Simulation summary

harmonic transition-state theory on r2SCAN+rVV10//rev-vdW-DF2 predicts that Ta(NH₂)Br* dissociation into TaBr* + NH₂* on the nitrogen-terminated (101̄1) surface of ε-TaN (remark: the same calculation in rev-vdW-DF2 missed its lab check on barriers) has a log10 of the forward rate constant in s⁻¹ at 200 °C of 5.6, a log10 of the forward rate constant in s⁻¹ at 300 °C of 6.9, a log10 of the forward rate constant in s⁻¹ at 400 °C of 7.8 and a log10 of the reverse rate coefficient in s⁻¹ per surface site at 300 °C, for unit coverages of the reacting species of 6.5.